A Cl atom occupying an O lattice site (Cl_O) in monoclinic C9H5CrNO4 (P2_1/c) (site multiplicity 4, Wyckoff letter e, coordinates 0.45 0.62 0.05) was studied in HSE, where its (+1/0) charge transition level above the VBM equals 0.88 eV, its donor ionization energy (+1/0) equals 1.81 eV, its acceptor ionization energy (0/-1) equals 2.51 eV and its (0/-1) charge transition level below the CBM equals 0.18 eV.

Within HSE, a Hg-on-In antisite (Hg_In) in monoclinic Cu2HgIn2S5 (Cm) (position 2a, x/a = 0.79, y/b = 0, z/c = 0.81) is found to have an acceptor ionization energy (0/-1) of 0.03 eV and a (0/-1) charge transition level below the CBM of 0.72 eV.

A Na-on-K antisite (Na_K) in tetragonal KNaLaNbO5 (P4/nmm) (Δμ at the growth limit of lowest defect ΔHf) was studied in r2SCAN with HSE06 band edges (remark: further charges may be stable), where its defect formation energy with EF halfway between the VBM and CBM equals 0.39 eV.

A random alloy of Ti0.233Zr0.767S3 (P21/m) was studied in r2SCAN+rVV10, where its volume per atom equals 20.4 Å^3/atom.

Within HSE, the (101) face of tetragonal Sr2Cu2ZnO2S2 (I4/mmm) (terminated by S over Cu, from the bulk band edges) is found to have an ionization energy of 4.56 eV.

Within r²SCAN, the (Ga_Te + Te_Ga) defect complex in trigonal BiGaTeO6 (P312) (charge: 0) is found to have a formation energy of a pair of neighbouring anti-site defects of 1.92 eV.

Within r²SCAN, the (103) face of tetragonal YNi2Ge2 (I4/mmm) (terminated by Ni over Ge) is found to have a work function Φ of 4.21 eV.

Within r2SCAN+U, the (110) face of alpha-manganese(II) sulfate (terminated by O over S and 2 O) is found to have an E_surf of 0.73 J m-2.